Calculated properties

Compound, Space group, Theory, Remark, Net magnetic moment [μB/atom]
LaGaN2, Cmcm, DFT-r2SCAN, -, 0.00
Ca6La6ScGa6Al6Hf6SbO48, R-3, DFT-r2SCAN, -, 0.00
YAlTeO6, P312, DFT-r2SCAN, -, 0.00
SrRe3OsSi2, Amm2, DFT-r2SCAN, -, 0.00
Ti2NbRe, F-43m, DFT-r2SCAN, -, 0.62
trizinc bis(orthophosphate), P-1, DFT-HSE06, -, 0.00
zinc fluorogermanate, Fm-3m, DFT-r2SCAN, -, 0.00
CoZn, P4/mmm, DFT-r2SCAN, the magnetic order is undecided, 0.69
VW7, Im-3m, DFT-r2SCAN, -, 0.00
Li2Sc2O, Fd-3m, r²SCAN+rVV10, the magnetic order is undecided, 0.28
NaHoSe2, R-3m, r²SCAN+rVV10, 4f moments left out, 0.00
Fe8Os8Al28Si3, P2, DFT-r2SCAN, -, 0.00
thallium(I) hexafluorophosphate, R-3m, r²SCAN+rVV10, -, 0.00
NaLi3Ag2BiSb, P-4m2, DFT-r2SCAN, -, 0.00
DyMg7, Cmcm, DFT-r2SCAN, 4f moments left out, 0.00
SnTe3O8, Ia-3, DFT-r2SCAN, -, 0.00